At the optB88-vdW level, Si4Ge3Sn in P3m1 shows a cell volume per atom of 23.5 Å^3/atom.